[PET-MAD-S 1.6 (machine-learned potential)] CdMgSi₂As₄ [Fmm2]: cell volume per atom = 23.8 Å3/atom
[r²SCAN] Ca₃SeO₆ [R-3]: formation energy from the elements = -2.39 eV atom⁻¹
[r²SCAN] YAgAl [C2/m]: density of states within about 0.2 eV of the Fermi energy = 0.503 states/eV per atom, G_VRH = 41.73 GPa, E_Hill = 106.8 GPa, relative energy E_rel (reference: Imm2 structure) = 27.46 meV per atom, Poisson's ratio (Voigt–Reuss–Hill average) = 0.280, polycrystalline P-wave velocity = 4.869 km/s
[TPSS] InV₂O₆ [C2/m]: magnetic moment = 0.11 μ_B/atom
[LDA] SnS2, sheet, -2.4% biaxial strain in its plane: mh* (harmonic average over directions) = 0.418 m₀, strain energy per atom = 14.86 meV per atom, average in-plane stress (tensile positive) = -2.622 N/m
[r²SCAN] W₅Mo₂ [R-3m]: B0 = 305 GPa
[rigid-ion Morse (force field)] rock salt cobalt(II) oxide [Fm-3m], biaxial ε∥ = -0.8%, (110) plane (remark: not the ground state): strain energy per atom = 1.257 meV per atom, ⟨σ∥⟩ (tension positive) = -2.662 GPa
[GGA-PBEsol] C15b Ni₄MgCa: formation energy from the elements = -0.19 eV atom⁻¹
[vdW-DF-cx] NiCo₂Mo₃ [P-6m2] (remark: doubtful: the run may have ended in a false, metastable or unconverged electronic or spin state): magnetic moment = 0.00 μ_B/atom
[HSE] Al₃GaP₂Sb₂ [Cm], biaxial ε∥ = +2%, (001) plane: computed Eg^dir = 0.850 eV, strain energy per atom = 7.788 meV per atom, ⟨σ∥⟩ (tension positive) = 2.490 GPa
[mBEEF] Ga₂In₂Se₃S [Fmm2] (remark: doubtful: the gap is so narrow that the bands may be crossed or inverted): computed Eg^dir = 0.121 eV
[MACE-MPA-0 (machine-learned potential)] Cu₆Co [C2/m]: formation energy from the elements = 0.07 eV atom⁻¹